DFT results

Formula  Symmetry  Case  Functional  Result  experiment
Pb2SnSe3  P2/m  S substituting for Se (site 3 of 4), 1 in 12  DFT (PBEsol)  substitution energy 0.0 eV  -
tetragonal intermetallic Ag2Cu3  P4/nmm  -  rVV10  density of states within about 0.4 eV of the Fermi level 0.295 states/eV per atom  -
tetragonal strontium magnesium tin silicide (SrMg2SnSi)  I4mm  -  DFT (PBEsol)  density of states within about 0.2 eV of the Fermi level 0.371 states/eV per atom; shear modulus (Hill average) 24.42 GPa; Young's modulus (Hill average) 62.50 GPa; elastic constant C11 84.20 GPa; elastic constant C12 21.43 GPa; elastic constant C13 32.28 GPa  -
beta-GaS  P63/mmc  Pd substituting for Ga, 1 in 16  HSE06+D3(BJ)  theoretical widest gap near the Fermi level 0.864 eV; theoretical gap between filled and empty levels 0.000 eV  undoped GaS (P63/mmc): band gap = 2.5 eV
monoclinic intermetallic Y3Co2Sn3 (0 1 0) surface  C2/m  film 10.8 angstroms in thickness  r2SCAN meta-GGA  density of states within about 0.2 eV of the Fermi level 0.856 states/eV per atom  -
orthorhombic intermetallic W7Mo5  Cmmm  vanadium atom occupying a W lattice site (site 2 of 3), sublattice concentration 1/14  HSE06 hybrid DFT  density of states within about 0.4 eV of the Fermi level 0.390 states/eV per atom  -
tetragonal intermetallic Y5CuGa4 (1 0 1) surface  P4/mmm  film 13.7 angstroms in thickness  r2SCAN meta-GGA  surface energy 1.3 J/m2  -
Zr2WTiTe8  C2/m  sheet, 2 layers  optB86b-vdW  work function 4.9 eV  -
MnFe4PtNi4  P4mm  -  DFT (PBEsol)  volume 11 Å³/atom  -
Ba2CaO6Te  -  (110) slab, approximately 12 Å thick, with Se on the outermost O sites  HISS+SOC  theoretical band gap 1.5 eV  -
tetragonal dysprosium iridium silicide (DyIr2Si2)  I4/mmm  -  r2SCAN meta-GGA  net magnetic moment 0.9 μB/atom  -
monoclinic ordered In0.4Al0.6P  C2  -  MACE-MPA-0 (machine-learned potential)  formation energy -0.5 eV/atom  -
orthorhombic intermetallic PtAu5  Cmmm  -  DFT (PBEsol)  density of states within about 0.2 eV of the Fermi level 0.324 states/eV per atom  -
trigonal zirconium titanium platinum silicide (ZrTi2Pt3Si3)  P3m1  (11-20) face, film 4.2 angstroms in thickness  SevenNet-0 (machine-learned potential)  surface energy 1.5 J/m2  -
MoO2Cl2  Pmc21  sheet, 1 layer  mTASK  ionization energy 8.8 eV  -
SrRuZnP  P4/nmm  (100) surface, 11.8 Å film  HSEsol+SOC  theoretical band gap 0.0 eV  -
trigonal In2NP  P3m1  Ge_In center (site 2 of 6), sublattice concentration 1/18  MACE-MPA-0 (machine-learned potential)  substitution energy -0.1 eV  -
TaCrGaC  P-3m1  (11-20) surface, 4.5 Å film  r2SCAN meta-GGA  work function 4.0 eV  -
NiAs-type CoS  P63/mmc  (10-10) surface, 11.4 Å film  r2SCAN meta-GGA  work function 5.3 eV  CoS (P63/mmc): work function = 4.21 eV (powder, UPS)
hexagonal intermetallic Y3RhPd2Sn3  P-62m  -  mBEEF  density of states within about 0.2 eV of the Fermi level 0.423 states/eV per atom  -
monoclinic copper hafnium sulfide (Cu2HfS3)  C2/m  (1 1 0) face, film 10.8 angstroms in thickness  DFT (PBEsol)  ionization energy 5.5 eV  -
orthorhombic intermetallic NbCo3 (1 0 0) surface  Pmmn  film 8.2 angstroms in thickness  DFT (PBEsol)  mean distance to the nearest neighbour 2.458 Å; distance between the film's outermost nuclei 6.069 Å; shortest distance between two atoms 2.416 Å  -
monoclinic magnesium cadmium oxide (Mg2CdO3)  Cc  (0 1 0) face, film 10.1 angstroms in thickness  DFT (PBEsol)  electron affinity 3.9 eV  -
triclinic ordered ReS0.5Se0.5Te  P-1  -  r2SCAN meta-GGA  theoretical smallest direct gap 0.976 eV  -